First-principles data

the reaction SiCl* + H* → HCl* + Si* on Si-terminated TiSi(210) (axes b < c < a) was studied in optB88-vdW//rev-vdW-DF2 (remark: not checked against measurements), where its reaction energy with each species adsorbed separately equals 1.04 eV. the reaction of adsorbed Al(CH<sub>3</sub>)<sub>3</sub>Cl with adsorbed MoO<sub>2</sub>Cl to form adsorbed Al(CH<sub>3</sub>)<sub>2</sub>Cl and MoO<sub>2</sub>(CH<sub>3</sub>)Cl on Mo(321) was studied in RPBE//rev-vdW-DF2 (remark: this method puts whole depositions too far uphill), where its reaction energy with each species adsorbed separately equals -0.60 eV. Within PBE0-D3(BJ) on r²SCAN+rVV10 geometries, the reaction Si-O + HCl → Si-Cl + H-O of one molecule with one Si-O bond in organosilica glass (SiCOH) with Si:CH3 = 3:1 (model composition Si<sub>30</sub>C<sub>10</sub>O<sub>55</sub>H<sub>30</sub>) (min. found across such bonds) (remark: the same calculation in r2SCAN+rVV10 missed its lab check on reaction energies; the glass is a bond-switching model) is found to have a ΔE<sub>rxn</sub> (vs. free molecule + empty glass, negative = favourable) of -0.44 eV. Within r²SCAN+rVV10, the reaction [C2H5S]* + Hf(NMe2)4 → NMe2* + [C2H5S]Hf(NMe2)3 (Hf(NMe2)4 = tetrakis(dimethylamido)hafnium) at a full inhibitor layer of ethanethiol (bound by EtSH + OH* → C2H5S* + H2O; 3.3 per nm²) on a-HfO<sub>2</sub> (6.7 OH/nm²) (cell footprint 1.19 nm²) (remark: not checked against measurements; one patch of a glass that a learned potential made) is found to have a ΔE<sub>r</sub> for non-interacting reactants going to non-interacting products of 0.17 eV.